First-principles data

## InAlSe3 [Cc]
DD-r²SCANH results
calculated max. energy gap near EF: 2.401 eV
calculated ε(lowest unoccupied) − ε(highest occupied): 2.401 eV

## Ca2YGa6 [P6/mmm]
DFT-r2SCAN results
remark: doubtful
density of states within about 0.2 eV of the Fermi energy: 0.392 states/eV per atom

## Ag2Cu4AsPS8 [Pm]
DFT-PBEsol results
conduction-band effective mass: 0.15 m0

## ScInZnSe3 [Cmcm]
DFT-r2SCAN results
E_form: -1.15 eV/atom